Simulation summary

crystal & symmetry & functional & electron-phonon coupling strength & partial λ of the lowest three phonon branches relative to λ$_{tot}$ [%] & T$_{c}$ [K] & T$_{c}$ (anisotropic) [K] & γ (with electron-phonon mass enhancement) [mJ/(K² mol of formula units)] & total DOS at the Fermi level (both spins) [per eV per atom] \\
\hline
Ba-Tl compound BaTl$_{2}$ & P6$_{3}$/mmc, No. 194 & r²SCAN & 0.10 & 15 & 0.00 & 0.00 & 0.77 & 0.10 \\